SrSn3O4 (space group P-62c) / HSE06 / theoretical band gap: 2.4 eV